GeICl in P3m1 was studied in r2SCAN+rVV10, where its calculated VBM–CBM gap equals 2.62 eV.